DFT results

[DFT-PBEsol] 4H-silicon carbide (space group P6_3mc), (10-10)-plane biaxial strain: -1.5%: energy relative to the unstrained structure = 8.434 meV atom⁻¹, ⟨σ_∥⟩ (tension positive) = -8.649 GPa
[DFT-PBEsol] chalcopyrite magnesium silicon phosphide, +1.5% shear, axes [100] and [001]: energy relative to the unstrained structure = 0.722 meV atom⁻¹, stress in shear = 0.745 GPa
[MACE-MPA-0 (machine-learned potential)] orthorhombic Sc3GeSe2 (space group Immm), under uniaxial strain of +3% in the [100] direction, other dimensions fixed: energy relative to the unstrained structure = 6.908 meV atom⁻¹, applied uniaxial stress (σ > 0 for tension) = 3.436 GPa
[r2SCAN+rVV10] monoclinic BaNbP2O8 (space group C2/m), +2.25% [100] uniaxial strain: energy relative to the unstrained structure = 1.238 meV atom⁻¹, applied uniaxial stress (σ > 0 for tension) = 1.187 GPa
[SevenNet-0 (machine-learned potential)] monoclinic MgCd2ZnSO3 (space group Pm), +1.6% [010] uniaxial strain: energy relative to the unstrained structure = 0.913 meV atom⁻¹, applied uniaxial stress (σ > 0 for tension) = 1.110 GPa
[DFT-PBEsol] LaYCu2S4 (space group P-3m1), +1.5% biaxial strain in the (11-20) plane: energy relative to the unstrained structure = 4.063 meV atom⁻¹, ⟨σ_∥⟩ (tension positive) = 1.633 GPa
[rVV10] triclinic As4S3O (space group P1), (001)-plane biaxial strain: +3%: energy relative to the unstrained structure = 8.842 meV atom⁻¹, ⟨σ_∥⟩ (tension positive) = 1.967 GPa
[PET-MAD-S 1.6 (machine-learned potential)] Bi2Se3 (space group P21/m), -4.5% biaxial strain in the (100) plane: energy relative to the unstrained structure = 24.01 meV atom⁻¹, ⟨σ_∥⟩ (tension positive) = -2.687 GPa
[DFT-PBEsol] rhombohedral HgZn4STe4 (space group R3m), +0.5% [1-100] uniaxial strain: energy relative to the unstrained structure = 0.091 meV atom⁻¹, applied uniaxial stress (σ > 0 for tension) = 0.238 GPa
[GFN1-xTB (tight binding)] orthorhombic Ga2Al3P4As (space group Imm2), +2.4% (010) biaxial strain, out-of-plane dimension fixed: energy relative to the unstrained structure = 11.79 meV atom⁻¹, ⟨σ_∥⟩ (tension positive) = 3.448 GPa
[DFT-PBEsol] B1 yttrium nitride, -3% [001] uniaxial strain: energy relative to the unstrained structure = 14.69 meV atom⁻¹, applied uniaxial stress (σ > 0 for tension) = -11.38 GPa
[PET-OMat-S (machine-learned potential)] tetragonal In2AlAsSb2 (space group I-4m2), (001)-plane biaxial strain: +4.5%: energy relative to the unstrained structure = 23.88 meV atom⁻¹, ⟨σ_∥⟩ (tension positive) = 2.534 GPa
[r2SCAN+D4+SOC] φ-AgIn2 (space group I4/mcm), (110)-plane biaxial strain: -3% (remark: doubtful): energy relative to the unstrained structure = 5.147 meV atom⁻¹
[r2SCAN-L] orthorhombic InGa2AlAs4 (space group Amm2), -2% [100] uniaxial strain: energy relative to the unstrained structure = 2.932 meV atom⁻¹, applied uniaxial stress (σ > 0 for tension) = -2.144 GPa
[DFT-PBEsol] theta-aluminum oxide, (001)-plane biaxial strain: -1%: energy relative to the unstrained structure = 2.231 meV atom⁻¹, ⟨σ_∥⟩ (tension positive) = -3.781 GPa
[DFT-PBEsol] monoclinic GaAlB2N4 (space group Pm), +3% (010) biaxial strain, out-of-plane dimension fixed: energy relative to the unstrained structure = 31.11 meV atom⁻¹, ⟨σ_∥⟩ (tension positive) = 19.14 GPa
[SevenNet-0 (machine-learned potential)] Ta6O (space group C2/m), -2.4% biaxial strain in the (001) plane: energy relative to the unstrained structure = 9.624 meV atom⁻¹, ⟨σ_∥⟩ (tension positive) = -4.163 GPa
[DFT (r2SCAN)] rhombohedral ordered In0.2Al0.8N (space group R-3m), (0001)-plane biaxial strain: -1.6%: energy relative to the unstrained structure = 10.28 meV atom⁻¹, ⟨σ_∥⟩ (tension positive) = -11.35 GPa
[BLYP+D3(BJ)] cubic CsYbCl3, +2.4% [110] uniaxial strain: energy relative to the unstrained structure = 1.866 meV atom⁻¹, applied uniaxial stress (σ > 0 for tension) = 0.783 GPa
[DFT (LDA)] 3R-molybdenum diselenide, -1% [11-20] uniaxial strain: energy relative to the unstrained structure = 1.108 meV atom⁻¹, applied uniaxial stress (σ > 0 for tension) = -1.829 GPa
[PET-OMAD-S (machine-learned potential)] monoclinic YBS3 (space group C2/m), +2.25% (001) biaxial strain, out-of-plane dimension fixed: energy relative to the unstrained structure = 10.15 meV atom⁻¹, ⟨σ_∥⟩ (tension positive) = 3.801 GPa
[DFT (r2SCAN)] Ga2Te5 (space group I4/m), +2.4% uniaxial strain along [001]: energy relative to the unstrained structure = 3.460 meV atom⁻¹, applied uniaxial stress (σ > 0 for tension) = 1.415 GPa
[r2SCAN+rVV10] rhombohedral GeSb2S4 (space group R-3m), -3% (0001) biaxial strain, out-of-plane dimension fixed: energy relative to the unstrained structure = 19.00 meV atom⁻¹, ⟨σ_∥⟩ (tension positive) = -4.699 GPa
[WC] trigonal ordered Si0.5Ge0.5 (space group P-3m1), (0001)-plane biaxial strain: +0.75%: energy relative to the unstrained structure = 1.372 meV atom⁻¹, ⟨σ_∥⟩ (tension positive) = 1.389 GPa